compound; symmetry; system; theory; remark; result
copper aluminate spinel; -; pressurized to 3 GPa; PBEsol+DMFT; -; "long-time d-shell moment in the paramagnet (maximum over sites) 0.944 μ_B; max. instantaneous d moment 0.974 μ_B"
hexagonal CaPdP; P63/mmc, No. 194; lattice parameters set to SrPdP values; GGA-PBEsol; -; "DOS within ~0.2 eV of EF 0.528 states/eV per atom; polycrystalline shear modulus in the Voigt-Reuss-Hill approximation 28.15 GPa; E_VRH 73.06 GPa; C11 141.9 GPa; C12 79.09 GPa; C13 18.60 GPa"
tetragonal FeNi5; P4/mmm, No. 123; -; PET-OMat-S (machine-learned potential); -; "polycrystalline shear modulus in the Voigt-Reuss-Hill approximation 88.72 GPa; E_VRH 229.3 GPa; C11 339.3 GPa; C12 64.18 GPa; C13 146.3 GPa; C33 265.6 GPa"
ScZrTaO6; P42nm; -; SCAN; doubtful: it includes the strain energy of another functional's geometry; formation energy from the elements -3.59 eV atom⁻¹
monoclinic Cr2TaMoC4; P2/m, No. 10; -; GGA-PBEsol; -; formation energy from the elements -0.08 eV atom⁻¹
MgZn3Se4; P-43m; -; DFT-LDA; -; formation energy from the elements -0.73 eV atom⁻¹
orthorhombic Fe2PdAl2B2; Cmmm, No. 65; -2.4% isotropic strain within the (001) plane; PBEsol+DMFT; -; calculated band gap 0.00 eV
monoclinic CsTaSb2O8; C2/m, No. 12; -; GGA-PBEsol; -; "frequency of the lowest Γ-point optical mode (negative values denote imaginary frequencies) 30.41 cm⁻¹; strong optical absorption onset E_onset at 10 μm⁻¹ 3.457 eV; optical reflectance for 589 nm light 12.49 %; 589 nm refractive index 2.093; imaginary refractive index (589 nm) 0.000; 193 nm refractive index 1.544"